Computed values

When a complex of a missing Zn atom and a N atom occupying an O lattice site (V_Zn–N_O) in wurtzite ZnO (P63mc, #186) (charge 0, spin 1/2, about C1 symmetry, nucleus: Zn with 4 O at 1.93 to 2.07 Å, 2.9 Å from the atom with the most spin) is calculated with HSE06 (remark: this charge is never the stable one; the isotropic part lacks core polarization), the isotropic hyperfine coupling constant of ⁶⁷Zn is 1.44 MHz and the b(⁶⁷Zn) (hyperfine convention A∥ = a + 2b) is 0.53 MHz. We ran r2SCAN molecular dynamics on the recoil ejection of F from the surface of fluorinated α-Al2O3(0001), with 15.3 bridging F per nm² (1.37 nm² slab at 0 K, outermost F with 2 bonds to substrate Al, launched at 9.357 eV along the outward normal, single run) and found that its maximum restoring force F_max on F is 4.12 eV/Å, its vertical rise Δz of F at maximum force is 0.80 Å, its exit angle relative to the surface normal as the fluorine breaks free is 22 °, its lateral kinetic energy of the F atom as it clears the surface is 0.17 eV, its E_kin of the slab at the instant the ejected F clears the surface is 0.36 eV and its maximum slab-atom displacement d_max as the F clears the surface is 0.25 Å.